Crystal & Symmetry & System & Functional & Remark & Result \\
\hline
Cu3Au-type PtCu$_3$ & - & at 3 GPa & rMS-RPBEl & - & mean density of states in a window of roughly ±0.2 eV centred on E$_F$ 0.509 states/eV per atom \\
V$_2$Ir$_3$Mg & P4/mmm, No. 123 & - & DFT (r2SCAN) & - & mean density of states in a window of roughly ±0.2 eV centred on E$_F$ 0.886 states/eV per atom; isotropically averaged Drude plasma energy 5.523 eV; basal-plane Drude plasma energy ħω_p 5.916 eV; ω$_p$ ∥ c 4.637 eV; direction-averaged ρλ 8.051 10⁻¹⁶ Ω m²; basal-plane resistivity scaling figure of merit (ρ$_{0λ}$) 6.737 10⁻¹⁶ Ω m² \\
V & Fddd & - & vdW-DF-cx & - & mean density of states in a window of roughly ±0.2 eV centred on E$_F$ 1.325 states/eV per atom; average Fermi velocity 3.928 10⁵ m/s \\
BaIrSiO$_6$ & P312, No. 149 & +2% uniaxial strain along [11-20] & vdW-DF-C09 & - & mean density of states in a window of roughly ±0.2 eV centred on E$_F$ 0.661 states/eV per atom; spin polarization around the Fermi energy 27.67 %; maximum spin magnetic moment on a single atom 0.603 μ_B \\
NbRu$_3$ & Pm$\bar{3}$m, No. 221 & on the lattice of NbNi3 & DFT-LDA & - & mean density of states in a window of roughly ±0.2 eV centred on E$_F$ 0.864 states/eV per atom; average Fermi velocity 6.127 10⁵ m/s \\
NbMo2C2N & Amm2 & - & DFT-LDA & - & mean density of states in a window of roughly ±0.2 eV centred on E$_F$ 0.199 states/eV per atom \\
Y4Ru3In & P4/mmm & on the lattice of Sc4Ru3In & DFT (r2SCAN) & - & mean density of states in a window of roughly ±0.2 eV centred on E$_F$ 0.489 states/eV per atom \\
Sn$_5$Si & P$\bar{6}$2m, No. 189 & - & DFT (PBEsol) & doubtful & mean density of states in a window of roughly ±0.2 eV centred on E$_F$ 0.480 states/eV per atom; isotropically averaged Drude plasma energy 10.20 eV; ω$_p$ ∥ c 10.27 eV \\
Hf$_2$TiCN$_2$ & I4/mmm, No. 139 & on the lattice of Hf2ZrCN2 & hybrid DFT (HSE06) & - & mean density of states in a window of roughly ±0.2 eV centred on E$_F$ 0.245 states/eV per atom \\
VPt$_2$Se$_4$Te$_2$ & C2/m, No. 12 & - & rev-vdW-DF2 & - & mean density of states in a window of roughly ±0.2 eV centred on E$_F$ 0.606 states/eV per atom; spin polarization around the Fermi energy 64.03 %; maximum spin magnetic moment on a single atom 1.558 μ_B \\
Ti$_2$Rh & I4/mmm, No. 139 & - & GW (G0W0 from PBEsol) & doubtful: the average over energy may be far from the value at the Fermi level itself, and can even change the other way & mean density of states in a window of roughly ±0.2 eV centred on E$_F$ 0.401 states/eV per atom \\
FeNi$_4$ & Immm, No. 71 & +3% biaxial strain in the (100) plane & AM05 & - & mean density of states in a window of roughly ±0.2 eV centred on E$_F$ 1.266 states/eV per atom; spin polarization around the Fermi energy -73.56 %; maximum spin magnetic moment on a single atom 2.747 μ_B \\
TiCuPtAl & F$\bar{4}$3m, No. 216 & - & DFT-LDA & - & mean density of states in a window of roughly ±0.2 eV centred on E$_F$ 0.424 states/eV per atom; average Fermi velocity 2.617 10⁵ m/s \\
LaPdCuZn & R3m, No. 160 & -1.2% biaxial strain in the (11-20) plane & optB88-vdW & - & mean density of states in a window of roughly ±0.2 eV centred on E$_F$ 0.565 states/eV per atom; average Fermi velocity 5.202 10⁵ m/s; strain energy E$_s$ 2.271 meV per atom; average in-plane stress (tensile positive) -1.434 GPa \\
Mo2RuRh3Si2 & I4mm & -1.6% uniaxial strain along [110] & DFT-LDA & - & mean density of states in a window of roughly ±0.2 eV centred on E$_F$ 0.457 states/eV per atom \\
SrAg$_3$Ga$_2$ & P6/mmm, No. 191 & on the lattice of SrPt3Ga2 & optB86b-vdW & - & mean density of states in a window of roughly ±0.2 eV centred on E$_F$ 0.525 states/eV per atom \\
TiPtSe$_3$Te & P3m1, No. 156 & on the lattice of HfPtSe3Te & HSE06+D3(BJ) & - & mean density of states in a window of roughly ±0.2 eV centred on E$_F$ 0.237 states/eV per atom \\
Ta$_2$Co$_3$Cu & R$\bar{3}$m, No. 166 & +2.25% shear strain between [0001] and [1-100] & DFT (r2SCAN) & - & mean density of states in a window of roughly ±0.2 eV centred on E$_F$ 0.902 states/eV per atom; strain energy E$_s$ 2.097 meV per atom; shear stress τ 2.399 GPa \\
V2Rh3 & Immm & at 4 GPa & DFT (r2SCAN) & - & mean density of states in a window of roughly ±0.2 eV centred on E$_F$ 0.953 states/eV per atom \\
L12 AlCu$_3$ & - & at 3 GPa & DFT-LDA & - & mean density of states in a window of roughly ±0.2 eV centred on E$_F$ 0.287 states/eV per atom; average Fermi velocity 11.00 10⁵ m/s \\
LaAlSi & P$\bar{6}$m2, No. 187 & - & DFT (PBEsol) & - & mean density of states in a window of roughly ±0.2 eV centred on E$_F$ 0.204 states/eV per atom \\
CrB-type molybdenum monoboride & - & - & r2SCAN+SOC & - & mean density of states in a window of roughly ±0.2 eV centred on E$_F$ 0.422 states/eV per atom; average Fermi velocity 6.051 10⁵ m/s \\
TaV2Si6 & C222 & - & hybrid DFT (HSE06) & - & mean density of states in a window of roughly ±0.2 eV centred on E$_F$ 0.332 states/eV per atom \\
YAlSn & P$\bar{6}$m2, No. 187 & - & DFT (r2SCAN) & - & mean density of states in a window of roughly ±0.2 eV centred on E$_F$ 0.194 states/eV per atom; average Fermi velocity 4.703 10⁵ m/s \\
Sc$_3$GeTe$_2$ & P$\bar{3}$m1, No. 164 & on the lattice of Y3GeTe2 & WC & - & mean density of states in a window of roughly ±0.2 eV centred on E$_F$ 0.565 states/eV per atom \\
germanium diselenide & I4$_1$/amd, No. 141 & - & hybrid DFT (HSE06) & - & mean density of states in a window of roughly ±0.2 eV centred on E$_F$ 0.254 states/eV per atom \\
TaHfInC & P$\bar{3}$m1, No. 164 & - & DFT (r2SCAN) & - & mean density of states in a window of roughly ±0.2 eV centred on E$_F$ 0.258 states/eV per atom \\
MoNi & P4/nmm & on the lattice of TaNi & AM05 & - & mean density of states in a window of roughly ±0.2 eV centred on E$_F$ 1.454 states/eV per atom; average Fermi velocity 2.028 10⁵ m/s \\
ScCuSi & P63/mmc & -0.8% biaxial strain in the (0001) plane & r2SCAN-L & - & mean density of states in a window of roughly ±0.2 eV centred on E$_F$ 0.419 states/eV per atom; strain energy E$_s$ 1.180 meV per atom; average in-plane stress (tensile positive) -1.873 GPa \\
TiNi$_2$Al & P6$_3$/mmc, No. 194 & - & DFT-LDA & - & mean density of states in a window of roughly ±0.2 eV centred on E$_F$ 0.728 states/eV per atom \\
Au$_4$AgIn & C2/m, No. 12 & - & DFT (PBEsol) & - & mean density of states in a window of roughly ±0.2 eV centred on E$_F$ 0.318 states/eV per atom; G$_H$ 19.57 GPa; isotropic Young's modulus in the Voigt–Reuss–Hill (VRH) scheme 56.16 GPa; Poisson's ratio (Voigt–Reuss–Hill average) 0.434; speed of sound (longitudinal, polycrystalline) 3.255 km/s; S-wave velocity of the polycrystalline material 1.108 km/s \\
Nb$_4$B$_2$SnAs & P$\bar{6}$m2, No. 187 & - & DFT (r2SCAN) & - & mean density of states in a window of roughly ±0.2 eV centred on E$_F$ 0.379 states/eV per atom \\